HSE06 + spin-orbit coupling gives conduction-band electrons in orthorhombic GeAsSe (space group Pnna, orthorhombic) a highest power factor over relaxation time (300 K) of 18 ×10¹⁰ W/(m K² s), a highest power factor over relaxation time (600 K) of 37 ×10¹⁰ W/(m K² s) and a highest power factor over relaxation time (900 K) of 45 ×10¹⁰ W/(m K² s).

r2SCAN+rVV10 gives rhombohedral Rb₄CdCl₆ (space group R3̄c, rhombohedral) a mean phonon frequency (Rb) of 75 cm-1, a mean phonon frequency (Cd) of 102 cm-1 and a mean phonon frequency (Cl) of 139 cm-1.

r2SCAN predicts that LiNi2P2 (space group I4/mmm) has a mean on site force constant (Li) of 21 N/m, a mean on site force constant (Ni) of 143 N/m and a mean on site force constant (P) of 206 N/m.

r2SCAN predicts that orthorhombic BeP₂O₆ (space group C222₁, orthorhombic) has a strongest Raman line of 1257 cm-1, a strongest Raman line percent of area of 19, a strongest Raman line efficiency of 21 ×10⁻⁹ per cm per sr, a total Raman efficiency of 110 ×10⁻⁹ per cm per sr and a mean electronic permittivity of 2.30.